Computed values

Calculations on a free-standing (111) film of 3 cation layers cut from polar orthorhombic (Pca21) Hf0.5Zr0.5O2 (polar axis c, Hf and Zr in alternate planes, with 4 H2O taken up on each face and 1 × (H⁺ taken off on the positive face and H⁺ added on the negative face) per 45 Å² cell) with r²SCAN+rVV10 (remark: not checked against measurements) yield a mean metal–OH distance for OH bonded to 2 metal atoms at the negative polar face of 2.22 Å, a mean Bader charge on OH bonded to 2 cations at the negative polar face of -0.70 e, a mean Bader charge of H2O bound to no cations (at the polarization's negative face) of -0.02 e, an average bond length of H₂O coordinated to 1 cation on the negatively polarized surface of 2.34 Å and an average Bader charge q_B of H₂O attached to 1 cation on the negatively polarised face of 0.00 e.
With r²SCAN+rVV10, we obtain for an unsupported (011) nanosheet comprising 8 cationic layers of orthorhombic Pca21-HfO₂ (polar axis ∥ c, double-sided H₂O adsorption at 1 per 37 Å² per face) (remark: not checked against measurements) a mean metal–OH distance for OH bonded to 2 metal atoms at the negative polar face of 2.19 Å and a mean Bader charge on OH bonded to 2 cations at the negative polar face of -0.70 e.
Calculations on an isolated slab with 6 metal-atom layers built from bulk antipolar Pbca ZrO₂ in the (100) orientation (Miller indices referred to a 10.1 × 5.3 × 5.1 Å cell, 1 HF adsorbed per 27 Å² surface cell on each side) with r²SCAN+rVV10 (remark: not checked against measurements) yield an average M–OH bond length for surface OH coordinated to 2 cations of 2.12 Å and a mean Bader charge q_B of surface OH species shared by 2 metal centres of -0.65 e.